With DFT (r2SCAN), we obtain for VNiPd [Pmmm] a V/N of 12.8 A^3/atom. With DFT (r2SCAN), we obtain for GaCr3VSe8 [#160] a Ga 4s orbital occupancy per atom of 1.1, a band center ε_4s − E_F of occupied Ga states of -7.99 eV, a Ga 4p orbital occupancy per atom of 1.7, a Cr 3d orbital occupancy per atom of 4.8, a band center ε_3d − E_F of occupied Cr states of -2.50 eV and a V 3d orbital occupancy per atom of 3.7.